First-principles data

Formula; Symmetry; Theory; Average interband dielectric loss factor ε″ over the 800–2500 nm band
InAuSc; No. 190; r²SCAN; 32
Au6Pd3Ti2; No. 12; r²SCAN; 37
Bi2Sn3AuCa3; No. 189; r2SCAN+rVV10; 30
GaZn2; No. 139; r²SCAN; 20
ZnCuTi2; No. 123; r²SCAN; 24
IrRu5V2; No. 8; r²SCAN; 74
CuPd3Sc2; No. 164; r²SCAN; 26
Ni2Sr3P3; No. 63; r²SCAN; 12
NiSrGe3; No. 107; r²SCAN; 31
W5As4; No. 87; r²SCAN; 26
Pd12GeBi3; P4/mmm; r²SCAN; 29
Rh3RuLa2Ge4; No. 115; r²SCAN; 22
Sn2PtIrMg4; No. 187; r²SCAN; 18
polonium; No. 166; r2SCAN+rVV10; 2.2
PdPt2Ag; R-3m; r²SCAN; 50
Rh2LaAs; No. 63; r²SCAN; 30